Computed values

Task: estimate the optB86b-vdW on r²SCAN geometries result for Ag on Al's site in OsAl (space group Pm-3m) (remark: not checked against measurements).
Answer: dissolution energy of Ag with elemental bulk Ag and Al as reference states 3.37 eV

Task: estimate the r²SCAN on r²SCAN+rVV10 geometries result for one Ar atom in As2Se3 glass (energetically preferred site in one glass model, centered 2.83 Å from the nearest atom of the unperturbed network, closest approach Ar–Se at 3.26 Å) (remark: not checked against measurements; a learned potential made the glass).
Answer: insertion energy (from the gas phase, negative when bound) 0.21 eV

Q: What does PBEsol on r²SCAN geometries give for the Na interstitial in trigonal CW2 (space group P-31m) (remark: not checked against measurements)?
A: The E_sol(Na) vs. bulk Na is 6.49 eV.

Task: estimate the optB86b-vdW on r²SCAN geometries result for a Be-for-Ni substitution in orthorhombic Ni2Si (space group Pnma) (lowest-energy inequivalent site, rich limits bounded by the elemental phases or spontaneous vacancy formation, competing compounds not considered) (remark: not checked against measurements).
Answer: Be impurity formation energy in the Ni-rich limit, referenced to bulk Be 0.84 eV and Be impurity formation energy in the Si-rich limit, referenced to bulk Be 0.04 eV

Q: What does optB86b-vdW on r²SCAN geometries give for Be on Ti's site in TiB2 (space group P6/mmm) (rich limits set by the pure elements or spontaneous vacancies, ignoring other compounds) (remark: not checked against measurements; may not be converged with the cell's size)?
A: The Be impurity formation energy in the Ti-rich limit, referenced to bulk Be is 4.28 eV and the Be impurity formation energy in the B-rich limit, referenced to bulk Be is 0.99 eV.

Q: What does optB86b-vdW on r²SCAN geometries give for interstitial Ti in TaN (space group P-62m) (remark: not checked against measurements; may not be converged with the cell's size)?
A: The E_sol(Ti) vs. bulk Ti is 7.82 eV.

Q: What does PBEsol on rescaled r²SCAN geometries give for the N interstitial in cubic AlNi3 (space group Pm-3m) (most stable position, N coordination: 6 Ni, N source: N2(g)) (remark: not checked against measurements; run without spin, though r2SCAN would give the crystal moments)?
A: The solution energy without ZPE correction is -0.65 eV and the solution energy including r2SCAN zero-point energy is -0.60 eV.

Q: What does PBEsol on r²SCAN geometries give for an Ir-for-Mo substitution in hexagonal CMo (space group P-6m2) (chemical potentials bounded by the elemental phases or spontaneous vacancy formation, competing compounds not considered) (remark: not checked against measurements)?
A: The Ir impurity formation energy in the Mo-rich limit, referenced to bulk Ir is 1.48 eV and the Ir impurity formation energy in the C-rich limit, referenced to bulk Ir is 1.03 eV.

Task: estimate the r²SCAN result for In at a substitutional site in hexagonal Zr (space group P6_3/mmc) (remark: not checked against measurements).
Answer: E_sol(In) vs. bulk In -0.87 eV

Q: What does r²SCAN+rVV10 give for one HCl molecule in GeS2 glass (energetically preferred site in one glass model, centered 3.56 Å from the nearest atom of the unperturbed network, closest approach H–S at 2.37 Å) (remark: not checked against measurements; a learned potential made the glass; for the intact gas, which may also react with the glass)?
A: The insertion energy (from the gas phase, negative when bound) is -0.45 eV and the ZPE correction to the solution energy is 0.03 eV.

Q: What does r²SCAN+rVV10 give for one triplet O2 molecule in amorphous Sc2O3 (at one cell's lowest site, centred 2.09 Å from the nearest atom of the undisturbed glass, closest contact O to O 2.22 Å) (remark: not checked against measurements; a learned potential made the glass; the search can miss sites where the gas takes an electron or reacts; the gas is partly an ion, which semilocal DFT favours; some of the gas's spin passes to the glass)?
A: The insertion energy (from the gas phase, negative when bound) is 1.36 eV and the ZPE correction to the solution energy is 0.06 eV.

Task: estimate the optB86b-vdW on r²SCAN geometries result for the Be interstitial in cubic Mo3Si (space group Pm-3n) (remark: not checked against measurements).
Answer: E_sol(Be) vs. bulk Be 4.35 eV

Q: What does r²SCAN give for a W-for-Ta substitution in tetragonal N5Ta4 (space group I4/m) (remark: not checked against measurements)?
A: The dissolution energy of W with elemental bulk W and Ta as reference states is 2.21 eV.

Q: What does PBEsol on rescaled r²SCAN geometries give for the F–vacancy complex in cubic Nb (space group Im-3m) (F coordination: 5 Nb, incl. E_f(vacancy), F source: HF, H2 released) (remark: not checked against measurements)?
A: The solution energy without ZPE correction is 2.15 eV and the solution energy including r2SCAN zero-point energy is 2.08 eV.

Q: What does optB86b-vdW on r²SCAN geometries give for a Bi-for-Ti substitution in hexagonal Si3Ti5 (space group P6_3/mcm) (lowest-energy inequivalent site) (remark: not checked against measurements)?
A: The dissolution energy of Bi with elemental bulk Bi and Ti as reference states is 3.28 eV.

Task: estimate the RPBE on r²SCAN geometries result for a Zr-for-Si substitution in hexagonal C2SiTi3 (space group P6_3/mmc) (remark: not checked against measurements).
Answer: dissolution energy of Zr with elemental bulk Zr and Si as reference states 1.49 eV

Task: estimate the RPBE on r²SCAN geometries result for an In-for-N substitution in tetragonal CNTi2 (space group I4_1/amd) (ordered phase of the alloy) (remark: not checked against measurements).
Answer: defect formation energy of dissolved In, chemical potentials set by bulk In and N2 9.07 eV

Q: What does optB86b-vdW on r²SCAN geometries give for a Hf-for-Sc substitution in cubic AlSc (space group Pm-3m) (remark: not checked against measurements)?
A: The dissolution energy of Hf with elemental bulk Hf and Sc as reference states is 0.53 eV.

Q: What does r²SCAN give for an extra B atom in amorphous ZrB2 (relaxed from the largest voids, mean over sites) (remark: not checked against measurements; a learned potential made the glass)?
A: The solution energy with bulk boron as the reference state is -0.28 eV.

Q: What does r²SCAN give for a Mg-for-Ti substitution in cubic RuTi (space group Pm-3m) (chemical potentials bounded by the elemental phases or spontaneous vacancy formation, competing compounds not considered) (remark: not checked against measurements; may not be converged with the cell's size)?
A: The Mg impurity formation energy in the Ru-rich limit, referenced to bulk Mg is -0.64 eV and the Mg impurity formation energy in the Ti-rich limit, referenced to bulk Mg is 1.06 eV.

Task: estimate the RPBE on r²SCAN geometries result for a Pd-for-Si substitution in cubic RuSi (space group Pm-3m) (chemical potentials bounded by the elemental phases or spontaneous vacancy formation, competing compounds not considered) (remark: not checked against measurements; may not be converged with the cell's size).
Answer: Pd impurity formation energy in the Ru-rich limit, referenced to bulk Pd 1.22 eV and Pd impurity formation energy in the Si-rich limit, referenced to bulk Pd 1.69 eV

Task: estimate the r²SCAN result for a Zn-for-Pt substitution in cubic Al2Pt (space group Fm-3m) (remark: not checked against measurements).
Answer: dissolution energy of Zn with elemental bulk Zn and Pt as reference states 2.59 eV

Q: What does DD-PBE0 on r²SCAN geometries give for nickel interstitial in amorphous MgSiO3 (q = 0, ensemble mean over amorphous models, lowest-energy site in each) (remark: not checked against measurements; a learned potential made the glass; the glass settled further in some cells)?
A: The incorporation energy relative to an isolated Ni atom is -0.67 eV.

Task: estimate the RPBE on r²SCAN geometries result for a Fe-for-Ni substitution in cubic Ni3Si (space group Pm-3m) (remark: not checked against measurements).
Answer: dissolution energy of Fe with elemental bulk Fe and Ni as reference states 0.52 eV

Task: estimate the RPBE on r²SCAN geometries result for a Pd-for-Mo substitution in orthorhombic MoN (space group Pnma) (chemical potentials bounded by the elemental phases or spontaneous vacancy formation, competing compounds not considered) (remark: not checked against measurements; the perfect host can distort, which makes this less sure).
Answer: Pd impurity formation energy in the Mo-rich limit, referenced to bulk Pd 2.73 eV and Pd impurity formation energy in the N-rich limit, referenced to bulk Pd 2.29 eV

Task: estimate the PBEsol on r²SCAN geometries result for hafnium interstitial in amorphous WSi2 (inserted into the largest voids, then relaxed, average over sites) (remark: not checked against measurements; a learned potential made the glass).
Answer: solution energy with bulk hafnium as the reference state -1.32 eV

Q: What does RPBE on r²SCAN geometries give for a Re-for-Ta substitution in tetragonal N2TaTi (space group I4_1/amd) (ordered phase of the alloy) (remark: not checked against measurements)?
A: The dissolution energy of Re with elemental bulk Re and Ta as reference states is 3.23 eV.

Q: What does RPBE on r²SCAN geometries give for a Pt-for-Hf substitution in cubic CHf (space group Fm-3m) (remark: not checked against measurements)?
A: The dissolution energy of Pt with elemental bulk Pt and Hf as reference states is 4.94 eV.

Task: estimate the PBEsol on r²SCAN geometries result for manganese interstitial in amorphous HfO2 (+1 charge state, Fermi level at the middle of the gap, averaged over supercells using the most stable site in each) (remark: not checked against measurements; a learned potential made the glass; an electronic state is unsure; the glass settled further in some cells; charge or spin leaves the guest in some cells; this method may prefer other sites).
Answer: solution energy with bulk manganese as the reference state 0.95 eV and incorporation energy relative to an isolated Mn atom -3.60 eV

Q: What does rev-vdW-DF2 on r²SCAN+rVV10 geometries give for one H2O molecule in GeSe2 glass (energetically preferred site in one glass model, centered 2.98 Å from the nearest atom of the unperturbed network, closest approach H–Se at 2.59 Å) (remark: not checked against measurements; a learned potential made the glass)?
A: The insertion energy (from the gas phase, negative when bound) is -0.48 eV.

Q: What does r²SCAN give for the Rh interstitial in hexagonal AlNTi2 (space group P6_3/mmc) (remark: not checked against measurements)?
A: The E_sol(Rh) vs. bulk Rh is 0.70 eV.

Task: estimate the PBEsol on r²SCAN geometries result for silver interstitial in amorphous Al3O3N (-1 charge state, Fermi level at the middle of the gap, averaged over supercells using the most stable site in each) (remark: not checked against measurements; a learned potential made the glass).
Answer: solution energy with bulk silver as the reference state 3.32 eV and incorporation energy relative to an isolated Ag atom 0.23 eV